Calculated properties

We ran RPBE//rev-vdW-DF2 on adsorbed CN on Ni/Si-terminated NiSi(111) (remark: the same calculation in rev-vdW-DF2 missed its lab check) and found that its ΔE$_{f}$ (vs. CH$_{4}$(g), NH$_{3}$(g), H$_{2}$(g)) is 2.52 eV. We ran RPBE//rev-vdW-DF2 on Ru(C$_{6}$H$_{6}$) on Al-terminated RuAl(100) (remark: the same calculation in rev-vdW-DF2 missed its lab check) and found that its energy of formation from Ru(s), CH$_{4}$(g) and H$_{2}$(g) is 6.81 eV.